DFT results

crystal  symmetry  system  method  remark  result
p(2×2) asymmetric-dimer reconstruction of clean Si(100)  -  Cl atom (bonded to Ta; Cl-Ta 2.30 Å) of intact adsorbed TaCl5, coverage 0.85 per nm²  r2SCAN ΔSCF on r2SCAN+rVV10 geometries  its lab check passed, but had no case like this; partly dissociated, with a bond stretched by over 18%; at best metastable, as a reacted form is lower; less sure, as electrons probably drifted into a level that the hole pulls down; a charge-transfer final state, so the main line may lie higher  Cl 2p3/2 XPS peak position on a binding-energy scale zeroed at the adsorbate-free surface's vacuum level and calibrated with one measured line 204.19 eV
δ-ZnCl2(100) surface  -  reaction Zn(Me2amd)* + Cl* → Zn vacancy + ZnCl(Me2amd)(g) (Me2amd = N,N'-dimethylacetamidinate) at a top Zn atom (originally bonded to 4 Cl), 1.82 nm² cell  ωB97M-V//r2SCAN+rVV10  not checked against measurements  energy to desorb the etch product 2.79 eV
Si0.5Ge0.5(100)-(2×1), with one H on each dimer atom  -  Hf atom (in C6H18HfN3; bonded to 3 N, and to Si of the surface) of the adsorbed product of the step Si-H* + Hf(NMe2)4 → Si-Hf(NMe2)3* + HNMe2, coverage 0.82 per nm²  PBEsol ΔSCF on r2SCAN+rVV10 geometries  its lab check passed, but had no case like this; one random arrangement of the alloy; its calibration, in a metal, may not carry over; the product may have lower forms; less sure for a transition metal in a compound  Hf 4f7/2 XPS peak position on a binding-energy scale zeroed at the adsorbate-free surface's vacuum level and calibrated with one measured line 19.75 eV
AlHF* dissociation to AlH* + F* on the (110) face of the γ phase of TiAl, Al-terminated  -  -  harmonic transition-state theory on RPBE//rev-vdW-DF2  -  log10 k_f(200 °C) in s⁻¹ 8.3; log10 k_f(300 °C) in s⁻¹ 9.1; log10 k_f(400 °C) in s⁻¹ 9.7; log10(k_rev/s⁻¹) at 300 °C, per site at unit coverages 11.6
gaseous InH2(iBu)  -  -  PBE0-D3(BJ)  -  coordination bond length In-H, central atom to ligand 1.733 Å; coordination bond length In-C, central atom to ligand 2.170 Å; intrinsic atomic orbital charge on the central In 0.64 e; Q_Bader of the central In 1.13 e
gas-phase reaction e + NS → S⁺ + N + 2e  -  -  PBE0-D3(BJ)//ωB97X-D3(BJ)  not checked against measurements  0 K thermochemical limit for the reaction 15.20 eV
GaAl7N8  Cm  Mo on Al's site, an ordered alloy, on the 4b site with 4 N neighbours at a mean 1.89 Å  r2SCAN with HSE06 band edges  -  ZPL (e⁻ capture at q = +2) 3.46 eV; Franck–Condon shift for electron capture at charge +2 0.63 eV; avg. phonon energy (e⁻ capture at q = +2) 92 meV; lower limit on the Huang–Rhys factor for electron capture by a center of charge +2 6.8; classical barrier for electron capture by multiphonon emission at a center of charge +2 3.20 eV; emission linewidth at 300 K for electron capture by the +2 charge state 0.58 eV
RuYSi  Pnma  r2SCAN structure, axes b < a < c  LAK  -  v_F (Fermi-surface average) 2.99 ×10⁵ m/s